Simulation summary

| formula | symmetry | case | method | calculated EP at the smallest direct gap [eV] |
|---|---|---|---|---|
| TlMgPS4 | I222 | gap: HSE06, wavelength: 589, thickness: 500 | r²SCAN+rVV10 | 0.00 |
| K5Th2F13 (potassium thorium fluoride) | Amm2 | gap: HSE06, wavelength: 589, thickness: 500 | r²SCAN | 0.19 |
| K2Ga2GeAs4 | Ibam | gap: HSE06, wavelength: 808, thickness: 500 | r²SCAN | 0.00 |
| chalcopyrite CdSiAs2 | I-42d | gap: HSE06, wavelength: 589, thickness: 500 | r²SCAN+rVV10 | 5.02 |